Computed values

Q: What does rigid-ion Morse (force field) give for rhombohedral MgZnTi2O6 (R3, no. 146)?
A: The excess enthalpy over a mechanical mixture of R-3 ZnTiO3 and R-3 MgTiO3 is 0.081 meV/atom.